Simulation summary

HISS run on O vacancy with added Cl near the interface of orthorhombic Hf0.5Zr0.5O2(100) on amorphous SiO2, depth into orthorhombic Hf₀.₅Zr₀.₅O₂ from interface 1: 0.3 Å (remark: one site in one model; shallow levels aren't counted; includes a wider rearrangement of the stack) finished: stable charge q for E_F at the VBM of orthorhombic Hf₀.₅Zr₀.₅O₂ = 3 e, equilibrium defect charge state for E_F at the orthorhombic Hf₀.₅Zr₀.₅O₂ CBM = -1 e